With r2SCAN+rVV10, we obtain for MgI2·2H2O in C2/m a shortest O–H bond length of 0.97 Å, a shortest Mg–O bond length of 2.01 Å and a shortest H–I bond length of 2.57 Å.
Calculations on Ge3 Y2 Zn1 in Pnma with r2SCAN yield a nearest-neighbour Ge–Ge distance of 2.51 Å, a shortest Zn–Ge bond length of 2.53 Å and a shortest Y–Ge bond length of 2.96 Å.
With r2SCAN+rVV10, we obtain for ordered GaSe0.5S0.5 in P-3m1 a shortest Ga–S bond length of 2.35 Å and a shortest Ga–Se bond length of 2.43 Å.
With r2SCAN, we obtain for H1 I1 Na2 O4 in Pmn2_1 a shortest H–O bond length of 0.97 Å, a shortest I–O bond length of 1.82 Å and a shortest Na–O bond length of 2.34 Å.
Calculations on Y4CoSe3 in P2/c with r2SCAN yield a shortest Y–Co bond length of 2.64 Å and a shortest Y–Se bond length of 2.87 Å.
Calculations on Ge2 Hf2 Ni4 Si2 Zr1 in Immm with r2SCAN yield a shortest Ni–Si bond length of 2.35 Å, a shortest Ni–Ge bond length of 2.40 Å, a shortest Hf–Ni bond length of 2.73 Å and a shortest Zr–Si bond length of 2.73 Å.
Calculations on K2ReF7 in C2/c with r2SCAN yield a shortest Re–F bond length of 1.93 Å and a shortest K–F bond length of 2.63 Å.
Calculations on Ag1 Ce1 Li1 Se3 in P2_1/m with r2SCAN yield a shortest Li–Se bond length of 2.55 Å, a shortest Ag–Se bond length of 2.66 Å and a shortest Ce–Se bond length of 2.83 Å.
Calculations on SrIrIn3 in Imma with r2SCAN yield a shortest Ir–In bond length of 2.59 Å and a shortest Sr–In bond length of 3.55 Å.
Calculations on LiCa2Al in Fm-3m with r2SCAN yield a shortest Ca–Al bond length of 3.30 Å and a shortest Li–Ca bond length of 3.30 Å.
Calculations on Mo1 Nb1 Ta2 Te8 in Imm2 with r2SCAN+rVV10 yield a shortest Mo–Te bond length of 2.73 Å, a shortest Nb–Te bond length of 2.79 Å and a shortest Ta–Te bond length of 2.79 Å.
Calculations on potassium hexafluoroiridate(V) (KIrF6) in R-3 with r2SCAN yield a shortest Ir–F bond length of 1.89 Å and a shortest K–F bond length of 2.84 Å.
Calculations on I2 Sn1 Y2 in P-3m1 with r2SCAN+rVV10 yield a shortest Y–Sn bond length of 3.03 Å and a shortest Y–I bond length of 3.17 Å.
With r2SCAN, we obtain for Cu1 Ir8 in I4/mmm a nearest-neighbour Ir–Ir distance of 2.66 Å and a shortest Ir–Cu bond length of 2.70 Å.
Calculations on P4O6S4 in I-4c2 with r2SCAN+rVV10 yield a shortest P–O bond length of 1.62 Å and a shortest P–S bond length of 1.87 Å.
Calculations on Ca5 Ge1 Pt2 in I4/mcm with r2SCAN yield a nearest-neighbour Pt–Pt distance of 2.69 Å, a shortest Ca–Pt bond length of 2.95 Å and a shortest Ca–Ge bond length of 3.24 Å.